Computed values

crystal & space group & system & theory & E$_{strain}$ [meV atom⁻¹] & longitudinal stress in uniaxial tension (+) or compression (−) [GPa] \\
\hline
MgCdGe & No. 216 & +0.75% uniaxial strain along [111] & r2SCAN+D3(BJ)-ATM+SOC & 0.373 & 0.735 \\